Simulation summary

Within r²SCAN, Ir on Zr's site in monoclinic ZrO2 (P21/c) (charge -1) (remark: such values missed their lab check, which had only other elements) is found to have a ΔE_B(Zr 3d) w.r.t. perfect bulk (initial-state approx., 1 atom, 3.9 Å from defect center) of -0.32 eV.

Within r²SCAN, hydrogen at an interstitial site next to hydrogen at an interstitial site in ordered Hf0.5Zr0.5O2 (Pc) (polar orthorhombic phase, Hf and Zr in alternate (001) planes, charge 0) (remark: such values missed their lab check, which had only other elements) is found to have a ΔE_B(Zr 3d) w.r.t. perfect bulk (initial-state approx., 1 atom, 2.2 Å from defect center) of 0.17 eV, a ΔE_B(Zr 3d) w.r.t. perfect bulk (initial-state approx., 1 atom, 3.0 Å from defect center) of 0.01 eV and a ΔE_B(Zr 3d) w.r.t. perfect bulk (initial-state approx., 1 atom, 4.1 Å from defect center) of -0.13 eV.